Simulation summary

ScAl7P8(10-10) surface (P3m1), against: water; r2SCAN+rVV10 (remark: about 0.5 eV less on a face of like energy); ionisation potential from a semi-local functional 6.14 eV; electron affinity E_ea calculated with a semilocal XC functional 4.04 eV
GaGeAsO6(0001) surface (P312), atoms: as cut; r2SCAN+rVV10; ionisation potential from a semi-local functional 6.80 eV; electron affinity E_ea calculated with a semilocal XC functional 4.17 eV
LiLaOTe(001) surface (P4/nmm); r2SCAN+rVV10; ionisation potential from a semi-local functional 4.58 eV; electron affinity E_ea calculated with a semilocal XC functional 1.96 eV
Ca3OBr6 (P-3), (0001) surface; r2SCAN+rVV10; ionisation potential from a semi-local functional 7.92 eV; electron affinity E_ea calculated with a semilocal XC functional 4.44 eV
BaCu2O4(101) surface (Imma); DFT-r2SCAN; ionisation potential from a semi-local functional 6.03 eV; electron affinity E_ea calculated with a semilocal XC functional 4.79 eV
Pb2SnO4 (Pbam), (001) surface, atoms: as cut, against: water; r2SCAN+rVV10; ionisation potential from a semi-local functional 5.59 eV; electron affinity E_ea calculated with a semilocal XC functional 2.94 eV
AgBO2(110) surface (I-42d); r2SCAN+rVV10; ionisation potential from a semi-local functional 6.00 eV; electron affinity E_ea calculated with a semilocal XC functional 4.27 eV
Pb2OIF(100) surface (Cmme), against: water; r2SCAN+rVV10 (remark: about 0.9 eV less on a face of like energy); ionisation potential from a semi-local functional 6.77 eV; electron affinity E_ea calculated with a semilocal XC functional 4.28 eV
CaSnF6 (P-31c), (10-10) surface, against: Si; r2SCAN+rVV10 (remark: about 0.8 eV less on a face of like energy); ionisation potential from a semi-local functional 11.21 eV; electron affinity E_ea calculated with a semilocal XC functional 4.65 eV
KAl2O2N(100) surface (Amm2); r2SCAN+rVV10; ionisation potential from a semi-local functional 4.91 eV; electron affinity E_ea calculated with a semilocal XC functional 0.67 eV
Cs2MgSiTe4 (I-42m), (110) surface; r2SCAN+rVV10; ionisation potential from a semi-local functional 3.23 eV; electron affinity E_ea calculated with a semilocal XC functional 1.42 eV
Cu2BeSiS4(110) surface (I-4), against: water; r2SCAN+rVV10 (remark: a learned potential puts a cut that couldn't be used 0.14 J/m² lower); ionisation potential from a semi-local functional 5.46 eV; electron affinity E_ea calculated with a semilocal XC functional 3.35 eV
Cd2PCl(101) surface (I-42d); r2SCAN+rVV10 (remark: from the mean of two faces 0.4 eV apart); ionisation potential from a semi-local functional 5.85 eV; electron affinity E_ea calculated with a semilocal XC functional 4.40 eV
CsRb2K(TeO3)2(01-12) surface (P-3), against: Si; r2SCAN+rVV10; ionisation potential from a semi-local functional 4.39 eV; electron affinity E_ea calculated with a semilocal XC functional 0.42 eV
V2F9(001) surface (P21/c); r2SCAN+rVV10; ionisation potential from a semi-local functional 8.62 eV; electron affinity E_ea calculated with a semilocal XC functional 7.10 eV
NdScO3 (Pnma), (100) surface, against: InP; DFT-r2SCAN (remark: 4f levels left out); ionisation potential from a semi-local functional 6.38 eV; electron affinity E_ea calculated with a semilocal XC functional 1.45 eV
SrTaO2N(010) surface (Cmcm); r2SCAN+rVV10; ionisation potential from a semi-local functional 3.44 eV; electron affinity E_ea calculated with a semilocal XC functional 2.20 eV
CuAlF6(01-12) surface (R-3); r2SCAN+rVV10; ionisation potential from a semi-local functional 11.43 eV; electron affinity E_ea calculated with a semilocal XC functional 9.42 eV
ordered Ba0.5Ca0.5Te(10-14) surface (R-3m); r2SCAN+rVV10; ionisation potential from a semi-local functional 4.59 eV; electron affinity E_ea calculated with a semilocal XC functional 2.83 eV
RbBa3Hf3O8F3 (P4/nmm), (001) surface, against: CdTe; r2SCAN+rVV10; ionisation potential from a semi-local functional 3.58 eV; electron affinity E_ea calculated with a semilocal XC functional -0.44 eV
vacancy-ordered double perovskite Cs2HfI6(111) surface, against: water; r2SCAN+rVV10 (remark: about 0.5 eV more on a face of like energy); ionisation potential from a semi-local functional 5.75 eV; electron affinity E_ea calculated with a semilocal XC functional 3.34 eV
GaPHCl(0001) surface (P-3m1); r2SCAN+rVV10; ionisation potential from a semi-local functional 7.80 eV; electron affinity E_ea calculated with a semilocal XC functional 5.59 eV
Rb4Dy3BiO8(10-11) surface (P63/mmc); DFT-r2SCAN (remark: a learned potential puts a cut that couldn't be used 0.08 J/m² lower; 4f levels left out); ionisation potential from a semi-local functional 3.70 eV; electron affinity E_ea calculated with a semilocal XC functional 0.51 eV
RbK2NaMg6Sn2O12 (C2/m), (001) surface; r2SCAN+rVV10; ionisation potential from a semi-local functional 1.31 eV; electron affinity E_ea calculated with a semilocal XC functional -2.75 eV
hexagonal La2O2S(01-11) surface; r2SCAN+rVV10; ionisation potential from a semi-local functional 5.33 eV; electron affinity E_ea calculated with a semilocal XC functional 1.99 eV
CuNbF8(001) surface (P-1); r2SCAN+rVV10; ionisation potential from a semi-local functional 10.33 eV; electron affinity E_ea calculated with a semilocal XC functional 8.37 eV
Li6Ba8Mg2NF23(011) surface (Imm2); DFT-r2SCAN (remark: from the mean of two faces 0.5 eV apart); ionisation potential from a semi-local functional 2.48 eV; electron affinity E_ea calculated with a semilocal XC functional -0.10 eV
ZrCl2(0001) surface (P63/mmc); r2SCAN+rVV10; ionisation potential from a semi-local functional 4.08 eV; electron affinity E_ea calculated with a semilocal XC functional 3.14 eV
Na2Sr2Th3N6 (R-3m), (0001) surface; r2SCAN+rVV10; ionisation potential from a semi-local functional 1.88 eV; electron affinity E_ea calculated with a semilocal XC functional 0.38 eV
Hg2(HF)(OH)2F2 (P21), (001) surface; r2SCAN+rVV10; ionisation potential from a semi-local functional 8.28 eV; electron affinity E_ea calculated with a semilocal XC functional 5.87 eV
BeCO3(101) surface (I41/acd); r2SCAN+rVV10; ionisation potential from a semi-local functional 9.04 eV; electron affinity E_ea calculated with a semilocal XC functional 2.41 eV
RaZn3O4(10-10) surface (P3121); r2SCAN+rVV10; ionisation potential from a semi-local functional 4.46 eV; electron affinity E_ea calculated with a semilocal XC functional 2.80 eV